Computed values

Formula; Symmetry; System; Theory; Remark; Result
elementary step AlBrCl2* → AlBrCl* + Cl* on D0₂₃-type ZrAl3(110) with Al termination; -; -; RPBE//rev-vdW-DF2; -; "energy barrier for the surface reaction from the adsorbed initial state 0.11 eV; apparent activation energy relative to the gas-phase reactant -1.29 eV"
bare m-ZrO2(001) surface; -; ordered monolayer of the alcohol C12H26O (R-OH → RO* + H*, R = dodecyl, H* on a surface anion), 3.73 molecules per nm², 1 per cell; optB88-vdW on rev-vdW-DF2 geometries; "not checked against measurements; the surface may rebuild to a lower form"; per-molecule reaction energy ΔE_r (from the uncoated surface and gaseous reactant, ΔE_r < 0 favorable) -3.31 eV
palladium impurity at the (10-11)[1-210] symmetric tilt boundary in hexagonal close-packed ruthenium; -; one solute atom per 0.66 nm²; PBEsol; only its sign in r2SCAN was checked against measurements; free-surface minus interface segregation energy per solute atom (Rice-Wang, negative = embrittling), with the solute at its as-cleaved surface site -0.82 eV
InGaZnO4; P2/m; W on In's site next to interstitial O, with its cations ordered, on the In site with 6 O neighbours at a mean 2.19 Å, net spin 0 μB at charge +3 and 1 μB at charge +2, in a metastable form at charge +2; HSE06; one charge is never the lowest (negative U); "charge-state transition level (+3/+2) referenced to the VBM 2.16 eV; charge-state transition level (+3/+2) under the CBM 0.86 eV"